First-principles data

[r²SCANh+SOC] LiNbS2 (P-6m2, #187): calculated E_g = 1.0 eV